Simulation summary

When C6H11NO3S [C2] is calculated with HSE06, the calculated minimum direct band gap is 5.64 eV and the calculated energy gap including spin-orbit interaction is 5.62 eV. We ran r²SCAN on InAgF6 [#148] and found that its calculated minimum direct band gap is 1.39 eV. We ran HSE06 on K5AgBr6 [C2/m] and found that its calculated minimum direct band gap is 4.48 eV and its calculated energy gap including spin-orbit interaction is 4.38 eV. We ran HSE06 on K2LiLuSb2 [Ibam] and found that its calculated minimum direct band gap is 1.71 eV, its calculated energy gap including spin-orbit interaction is 1.65 eV and its calculated direct band gap with SOC is 1.70 eV. We ran HSE06 on TlFeC2O6 [#148] and found that its calculated minimum direct band gap is 3.29 eV and its calculated energy gap including spin-orbit interaction is 3.15 eV. We ran HSE06 on PaCr2TlO8 [#12] and found that its calculated minimum direct band gap is 2.35 eV and its calculated energy gap including spin-orbit interaction is 2.05 eV. When Ba5Te4S [Immm] is calculated with HSE06, the calculated minimum direct band gap is 2.41 eV, the calculated energy gap including spin-orbit interaction is 2.04 eV and the calculated direct band gap with SOC is 2.22 eV. We ran HSE06 on MgSb4Se7 [#164] and found that its calculated minimum direct band gap is 0.51 eV, its calculated energy gap including spin-orbit interaction is 0.37 eV and its calculated direct band gap with SOC is 0.37 eV. When orthorhombic BaI2 [#62] is calculated with HSE06, the calculated minimum direct band gap is 4.19 eV, the calculated energy gap including spin-orbit interaction is 3.84 eV and the calculated direct band gap with SOC is 3.84 eV. We ran HSE06 on BaSrHfNbO6 [F-43m] and found that its calculated minimum direct band gap is 0.99 eV. We ran HSE06 on CaLiNaCl4 [#74] and found that its calculated minimum direct band gap is 6.90 eV and its calculated energy gap including spin-orbit interaction is 6.89 eV. When Ta3TeCl7 [#164] is calculated with r2SCAN+rVV10, the calculated minimum direct band gap is 0.92 eV and the calculated energy gap including spin-orbit interaction is 0.93 eV. We ran HSE06 on Al11MnLaO19 [#186] and found that its calculated minimum direct band gap is 5.12 eV. When KCu2OsBr8 [P-1] is calculated with HSE06, the calculated minimum direct band gap is 0.88 eV. We ran HSE06 on GdB3F12 [#176] and found that its calculated minimum direct band gap is 8.96 eV. When C7H5NOS [P-1] is calculated with HSE06, the calculated minimum direct band gap is 3.66 eV and the calculated energy gap including spin-orbit interaction is 3.66 eV. We ran HSE06 on Co2P5O16 [P2/c] and found that its calculated minimum direct band gap is 1.26 eV. When C17H12BrF5N2 [#1] is calculated with HSE06, the calculated minimum direct band gap is 4.59 eV, the calculated energy gap including spin-orbit interaction is 4.43 eV and the calculated direct band gap with SOC is 4.47 eV. When HgCuNa2F6 [#14] is calculated with r2SCAN+U, the calculated minimum direct band gap is 2.84 eV and the calculated energy gap including spin-orbit interaction is 2.79 eV. We ran HSE06 on Np5NaS8 [#82] and found that its calculated minimum direct band gap is 1.93 eV. We ran HSE06 on La5O4F7 [#5] and found that its calculated minimum direct band gap is 6.47 eV and its calculated energy gap including spin-orbit interaction is 6.45 eV. We ran r²SCAN on SiBPN4 [#146] and found that its calculated minimum direct band gap is 5.20 eV. When CdSrGeCl6 [#102] is calculated with HSE06, the calculated minimum direct band gap is 4.12 eV and the calculated energy gap including spin-orbit interaction is 4.07 eV. We ran HSE06 on C8H11Cl2N3O4 [P-1] and found that its calculated minimum direct band gap is 4.83 eV and its calculated energy gap including spin-orbit interaction is 4.79 eV. We ran HSE06 on TlKSe [#11] and found that its calculated minimum direct band gap is 2.19 eV, its calculated energy gap including spin-orbit interaction is 1.90 eV and its calculated direct band gap with SOC is 2.09 eV. We ran r²SCAN on RuZnLaBaO6 [#82] and found that its calculated minimum direct band gap is 1.38 eV. We ran HSE06 on USrK2Cl8 [#10] and found that its calculated minimum direct band gap is 3.19 eV. When FeMnCl6 [#12] is calculated with HSE06, the calculated minimum direct band gap is 1.85 eV. We ran HSE06 on AgLi2F6 [#136] and found that its calculated minimum direct band gap is 2.11 eV. We ran HSE06 on RhSr2TeO6 [#12] and found that its calculated minimum direct band gap is 2.37 eV. We ran HSE06 on C9H11NO6S [#2] and found that its calculated minimum direct band gap is 3.16 eV and its calculated energy gap including spin-orbit interaction is 3.07 eV. We ran HSE06 on β-Sr2SiO4 [#14] and found that its calculated minimum direct band gap is 6.37 eV and its calculated energy gap including spin-orbit interaction is 6.34 eV.